{"formula": "TaNbP2", "sg": "C2", "case": "Imm2 order", "xc": "LDA", "remark": "doubtful: it includes the strain energy of another functional's geometry", "energy relative to the Pc ordering with 38% unlike pairs [meV atom⁻¹]": -0.731}